Calculated properties

[optB88-vdW//rev-vdW-DF2] dissociation of adsorbed SiH₃F into SiH₃* and F* on Si-terminated C54 TiSi₂(111) (remark: the same calculation in rev-vdW-DF2 missed its lab check; the saddle has no imaginary mode on a rigid slab): forward activation barrier from the adsorbed reactant = 0.50 eV, energy of the activated complex relative to the reactant in the gas phase = 0.12 eV
[transition-state theory on rev-vdW-DF2//r2SCAN+rVV10] otherwise Cl-terminated Si(001)-(2×1), reaction H2Se(g) → SeH* + H* (dissociative adsorption) at the two atoms of one dimer (bare Si and bare Si), slab model with a 2.36 nm² lateral cell (remark: r2SCAN+rVV10 missed its lab check on barriers): base-10 logarithm of the rate constant (s⁻¹) at 400 °C, with the adsorbed state as the initial state = 11.8, base-10 logarithm of the rate constant (s⁻¹) at 600 °C, with the adsorbed state as the initial state = 11.9, base-10 logarithm of the rate constant (s⁻¹) at 800 °C, with the adsorbed state as the initial state = 12.1, base-10 logarithm of the rate constant (s⁻¹) at 1000 °C, with the adsorbed state as the initial state = 12.2
[hybrid DFT (HSE06)] zincblende indium phosphide [F4̄3m, cubic], lithium-on-indium substitution, overall spin moment 0 μB when the defect charge is 0, 1 μB when it is -1 (remark: one vibration describes it poorly; such values missed their lab check): effective phonon energy at charge 0, 0/-1 configuration coordinate = 33 meV, effective phonon energy at charge -1, 0/-1 configuration coordinate = 23 meV
[r2SCAN+rVV10] β-Si₃N₄(101̄0) with NH₂ and NH coverages of 4.5 and 4.5 nm⁻², etch step (*N)3Si(OH) + H2O(g) → (*N)2Si(OH)2 + *NH (H2O breaking the Si-N back bond), simulation box with 1.32 nm² in-plane area: HOMO level of the slab before the etch step (E_vac = 0) = -4.98 eV, position of the slab's lowest empty level prior to reaction, with the vacuum level set to zero = -0.76 eV
[HSE06 (partly with r2SCAN force constants) + T-matrix and Boltzmann transport] wurtzite zinc oxide, antimony-on-zinc substitution, charge state +1, free-carrier scattering neglected, defect concentration 1 × 10²⁰ cm⁻³, directionally averaged (remark: the same calculation in r2SCAN missed its lab check on dopants that give free carriers; the defect's scattering is probably a little low): suppression of the phonon thermal conductivity at room temperature = 58 %, 1/κ_defective − 1/κ_pristine at room temperature = 25 m K/kW
[HSE06 on r2SCAN geometries] a-InGaZnO (In:Ga:Zn = 2:1:1), O atom (bonded to 2 In and 1 Zn; to 2 In and 1 Ga without the defect; 2.14 Å from the defect) at an O vacancy (charge +2; the missing O was bonded to 2 In and 2 Zn; nearest metals Zn at 1.8 Å, Zn at 2.1 Å, In at 2.3 Å, In at 2.7 Å and Ga at 3.3 Å) (remark: such values missed their lab check; a learned potential made the glass; includes a lasting rearrangement of the glass): NQCC C_Q for ¹⁷O = 6.22 MHz
[hybrid DFT (HSE06)] bixbyite indium oxide [Ia3̄, cubic], cerium-on-indium substitution, Wyckoff 24d, CN = 6 (O), d_avg = 2.19 Å (remark: a lower state may be missing; a further charge may be stable; not checked against measurements): most positive stable charge state = 1 e, minimum stable charge state = 0.00 e
[DFT (LDA)] monoclinic ZrO₂ (P21/c) alloyed with Y and Ta at 3.12% and 3.12% of the metal sites, respectively, stress-free, Zr₃₀YTaO₆₄ SQS supercell, one configuration (remark: not checked against measurements): tr(ε∞)/3 = 5.30
[r2SCAN-D4//ωB97X-D3(BJ)] the gas-phase ion-pair formation e⁻ + BH2(OiPr) → BH(OiPr)⁺ + H⁻ + e⁻ (remark: not checked against measurements): thermochemical reaction threshold ΔE(0 K) = 9.68 eV
[DFT (r2SCAN)] InAs (indium arsenide) [F4̄3m, cubic], Frank partial at the edge of a vacancy-type faulted loop, b = 1/3⟨111⟩, line direction ⟨110⟩, stacking fault on (111), lowest-energy core structure found, dislocation dipole array with core separation 16 Å (remark: not checked against measurements; the cell has little or no gap, so it may not be converged): length of the most compressed In-As bond, As core = 2.58 Å, max. In-As bond length, As core = 3.01 Å, minimum As-As bond length at the As core = 2.50 Å, maximum As–As bond length at the As core = 2.52 Å
[RPBE//rev-vdW-DF2] H₂O* → OH* + H* on Ru(101̄5) precovered with 13.3 O/nm², slab area 1.35 × 10⁻¹⁴ cm² per cell (remark: the layer rearranges into a higher form than its reference, and a lower one may exist; the barrier may be too high, as the path starts above the reactants' lowest state; the search may have missed a lower arrangement of the layer; the reactant is unbound in this method, so this means little): forward activation barrier from the adsorbed reactant = 1.71 eV
[harmonic transition-state theory on RPBE//rev-vdW-DF2] reaction Ir(C2H4)2(acac)* → Ir(C2H4)(acac)* + C2H4* on Ir(111), acac: acetylacetonate (remark: it probably has a faster way to split; DFT didn't follow the whole path; the reactant is unbound in this method, so this means little): log₁₀ of the forward rate constant kf (s⁻¹) at 200 °C = 7.4, log₁₀ of the forward rate constant kf (s⁻¹) at 300 °C = 8.3, log₁₀ of the forward rate constant kf (s⁻¹) at 400 °C = 9.0
[HSE06-D3(BJ)//r2SCAN+rVV10] GaN(0001) with every outermost Ga singly capped (OH:H₂O = 3:1), etch step *Ga + *OH + HF(g) → *Ga-F + H2O(g) (HF turning OH into H2O), periodic surface cell, 1.05 nm² in area (remark: not checked against measurements; the polar slab has an unscreened field; the surface is metastable, as it has a lower form): reactant adsorption energy before reaction (negative means binding) = -0.85 eV, overall reaction energy, separated reactants to separated products = -0.25 eV, reaction energy ΔE = E(separated products) − E(separated reactants), best site found = -0.32 eV, energy of reaction from the isolated reactants to the adsorbed products, without desorption = -0.61 eV, energy to desorb the gaseous product = 0.36 eV
[hybrid DFT (HSE06)] alpha-quartz silica [P3₂21, trigonal], carbon-on-oxygen substitution, charge -1, spin 1/2, about C1 symmetry, nucleus: Si with 3 O at 1.64 to 1.65 Å and 1 C at 1.74 Å, 1.74 Å from the atom with the most spin (remark: the isotropic part lacks core polarization): eigenvalue of A(²⁹Si) closest to zero = 40.8 MHz, ²⁹Si hyperfine parameter A2 (principal values ordered by magnitude) = 50.7 MHz, ²⁹Si A-tensor eigenvalue of greatest magnitude = 53.0 MHz
[r2SCAN with semicore states] a-InGaZnO (In:Ga:Zn = 4:2:3), O atom (bonded to 3 In and 1 Ga at 2.12 to 2.29 Å), non-defective cell, melt-quench realization 3 (remark: such values missed their lab check; a learned potential made the glass): NQCC C_Q for ¹⁷O = 2.17 MHz
[LAK] Zr₃Ga₅ [Cmcm, orthorhombic], r2SCAN-optimized geometry with lattice parameters b < a < c: ballistic-limit conductance per cross-sectional area, current crossing the (001) plane = 0.351 ×10¹⁵ S/m², ballistic-limit conductance per cross-sectional area, current crossing the (100) plane = 0.313 ×10¹⁵ S/m², ballistic-limit conductance per cross-sectional area, current crossing the (010) plane = 0.309 ×10¹⁵ S/m², ballistic-limit conductance per cross-sectional area, current crossing the (110) plane = 0.311 ×10¹⁵ S/m², ballistic-limit conductance per cross-sectional area, current crossing the (101) plane = 0.335 ×10¹⁵ S/m², ballistic-limit conductance per cross-sectional area, current crossing the (011) plane = 0.334 ×10¹⁵ S/m²
[transition-state theory with Eckart tunneling on PBE0-D3(BJ)//ωB97X-D3(BJ)] the gas-phase reaction SiCl3(CH2CH2CH3) + cyclo[NHSiH2NHSiH2] → SiCl2(CH2CH2CH3)(NHSiH2NHSiH2Cl), second reactant: a molecular model of a silazane ring of two Si; surface modeled: silicon nitride (remark: not checked against measurements; a structure keeps a stray imaginary mode; part of the path wasn't followed, so the barrier may be higher): log10 of the high-pressure-limit rate constant (cm³ molecule⁻¹ s⁻¹) at 100 °C = -19.7, log10 of the high-pressure-limit rate constant (cm³ molecule⁻¹ s⁻¹) at 200 °C = -19.0, log10 of the high-pressure-limit rate constant (cm³ molecule⁻¹ s⁻¹) at 300 °C = -18.4, log10 of the high-pressure-limit rate constant (cm³ molecule⁻¹ s⁻¹) at 400 °C = -18.0
[DFT (r2SCAN)] 4H-SiC [P63mc], Au on Si's site, on the hexagonal site of Si, net spin 2 μB at charge +1 and 3 μB at charge 0 (remark: this method missed its lab check): transition level ε(0/+1) measured from the VBM = 0.27 eV, transition level ε(0/+1) measured down from the CBM = 2.34 eV
[DFT (r2SCAN)] nitrogen incorporated in place of oxygen in an amorphous oxide of In, Ga and Zn in the atomic ratio 1:4:1, O site originally coordinated by Ga (1.82 Å), Zn (1.96 Å) and In (2.08 Å) (remark: a learned potential made the glass; not checked against measurements, and a related check on crystals missed; the RPA puts such levels lower in energy; one site in one model): transition level ε(−1/+1) measured down from the CBM = 0.87 eV
[PBE0-D3(BJ)//ωB97X-D3(BJ)] e + SnH₃F → F + SnH₃+ + 2e (dissociative ionization, gas phase) (remark: not checked against measurements): thermochemical reaction threshold ΔE(0 K) = 12.50 eV
[DFT (r2SCAN)] interstitial H at the Σ5 (310)[001] symmetric tilt grain boundary in CsCl-type NiAl, most stable site, one solute atom per 0.78 nm²: nearest Ni neighbor distance of the H solute = 1.65 Å, Bader charge of the hydrogen solute = -0.29 e, Voronoi volume VV of solute H = 9.0 Å³
[transition-state theory on r2SCAN+rVV10] OH-terminated amorphous Al₂O₃ (7.2 OH nm⁻²), methoxo(methyl)bis(methylcyclopentadienyl)hafnium adsorbed, 2.22 nm² of surface per supercell (remark: not checked against measurements; includes a rearrangement of the surface; one patch of a glass that a learned potential made; the slab has a lower form): activation energy for molecular desorption from the Arrhenius equation at 250 °C = 1.31 eV, log10 of the prefactor of molecular desorption in s⁻¹ at 250 °C = 22.7, log10 of the first-order rate constant for molecular desorption in s⁻¹ at 150 °C = 7.1, log10 of the first-order rate constant for molecular desorption in s⁻¹ at 250 °C = 10.1, log10 of the first-order rate constant for molecular desorption in s⁻¹ at 350 °C = 12.1
[ωB97M-V/SMD//B3LYP-D4] the aqueous reaction B(OH)2(NHBH2) + H2O → BH2(NH2) + B(OH)3, undissociated molecules at 1 mol/L in pure water, no explicit solvent (remark: checked against only a few measurements): Gibbs free energy of reaction at 25 °C = -46.1 kJ mol⁻¹, reaction electronic energy = -34.2 kJ mol⁻¹
[HSE06 + transition-state theory with a kT/h prefactor] O vacancy near the interface of amorphous Al₂O₃ on cubic bixbyite In₂O₃(001), 2.5 Å into the bixbyite In2O3 from interface 2, total charge 0, reaction: the O vacancy + H2 → 2 H on its cations (remark: one path at one site in one model; not checked against measurements): log10(kf/s⁻¹) with zero-point energy correction at 125 °C = 10.1, log10(kf/s⁻¹) with zero-point energy correction at 400 °C = 11.5, log10 kr (s⁻¹, ZPE-corrected, T = 125 °C) = -3.6, log10 kr (s⁻¹, ZPE-corrected, T = 400 °C) = 3.4
[CCSD(T)//PBE0-D3(BJ)] gas-phase reaction BCl2(OiPr) → BCl(OiPr) + Cl (remark: not checked against measurements): bond-breaking enthalpy at 298 K = 495.9 kJ mol⁻¹
[r2SCAN+rVV10] bare W(110), reaction SiH(NMe2)3 → SiH(NMe2)2* + NMe2* (SiH(NMe2)3 = tris(dimethylamino)silane) at a full inhibitor layer of butanethiol (bound by BuSH → C4H9* + S* + ½ H2; 2.7 per nm²), 1.48 nm² cell (remark: an unconfirmed saddle; the inhibitors move aside, over an unknown barrier): transition-state Bader charge of the reacting W atom = 0.43 e, transition-state Bader charge of the reacting Si atom = 2.81 e, transition-state Bader charge of the reacting N atom = -1.15 e
[harmonic transition-state theory on optB88-vdW//rev-vdW-DF2] Hf(NH)I₂* dissociation into HfI₂* and NH* on the Hf/N-terminated HfN(100) surface (remark: the same calculation in rev-vdW-DF2 missed its lab check on barriers; the program warned about an electronic state): log₁₀ of the forward rate constant kf (s⁻¹) at 200 °C = -9.2, log₁₀ of the forward rate constant kf (s⁻¹) at 300 °C = -5.3, log₁₀ of the forward rate constant kf (s⁻¹) at 400 °C = -2.5, log10 of the reverse rate coefficient in s⁻¹ per surface site at 300 °C, for unit coverages of the reacting species = 7.8
[r2SCAN ΔSCF on r2SCAN+rVV10 geometries] (100)-oriented Si₀.₅Ge₀.₅ in the 2×1 dimer reconstruction with one chemisorbed H at every dimer atom, O atom (in CO; bonded to C) of reacted CO (inserted into a surface Ge-Si bond), adsorbate coverage of 0.82 per nm² (remark: not checked against measurements; one random arrangement of the alloy; other products may be lower): ΔBE_initial(O 1s) vs. O bonded to C in CO(g) = -2.22 eV
[PBE0-D3(BJ)] gas-phase reaction ZnH(NEt2) → Zn + HNEt2 (remark: not checked against measurements): Δ‡H at 298 K (one step) = 243.4 kJ mol⁻¹, activation entropy ΔS‡ at T = 298 K and p = 1 bar for a single step = 4 J/(mol K)
[one-shot HSE06 on r2SCAN+rVV10 orbitals and geometries] cubic-derived (Fm-3m) HfO₂ (111) film with 8 layers of metal ions and vacuum on both sides, adsorbates: none, symmetry: constrained (remark: not checked against measurements; keeps its phase only while its symmetry is held; the k-mesh can miss a band edge): two-surface average ionization energy (IE) = 7.92 eV, Eea averaged over the two sides = 2.37 eV, calculated energy band gap (counting any surface states) = 5.55 eV
[DFT (LDA)] cubic rocksalt (B1) Ga₀.₇₅Sc₀.₂₅N with 8.33% lutetium substitution on the cation sublattice, stress-free, Ga₃₂Sc₁₂Lu₄N₄₈ SQS supercell, one configuration (remark: not checked against measurements): lattice parameter a = 4.302 Å
[DFT (r2SCAN)] zincblende aluminum arsenide [F4̄3m, cubic], missing arsenic atom neighboring hydrogen at an interstitial site, charge -2, Cs symmetry, local vibrational mode: the 3rd highest of 4, a bend or wag of H across its bonds to Al and Al (remark: less sure, as it changed much in a smaller cell): vibrational frequency in the harmonic approximation = 450 cm^-1